DFT results

At the r2SCAN level, Li4IrO4 in I4/m (remark: not the ground state) shows an a of 7.220 Å, a ρ_calc of 5.033 g/cc and a nearest-neighbor distance averaged over all atoms of 1.925 Å.
According to v2-sregTM, NbW3SSe7 in P3m1 has a density of states within about 0.4 eV of the Fermi energy of 0.228 states/eV per atom.
At the r²SCAN-L level, In3N2As in I-4m2 shows a V/N of 19 Å³ per atom.
According to PBEsol+SOC, Ti2Ag3 in I4/mmm has a density of states within about 0.2 eV of the Fermi energy of 0.979 states/eV per atom, a maximum atom-resolved spin moment of 0.590 Bohr magnetons and a largest absolute orbital contribution to an atom's magnetic moment of 0.004 Bohr magnetons.